Computed values

| crystal | space group | method | lowest optical-branch frequency at the BZ center (negative for an imaginary mode) [cm⁻¹] |
|---|---|---|---|
| Mg2Cd3Se5 | R-3m | HSE06 | 38.81 |